Task: estimate the PBE+D3 result for KNaAg2Se2 [Cm] (remark: doubtful: it includes the strain energy of another functional's geometry).
Answer: energy of mixing ΔE_mix (reference states: KAg3Se2 and KNa3Se2, both in space group C2/m) -2.040 meV atom⁻¹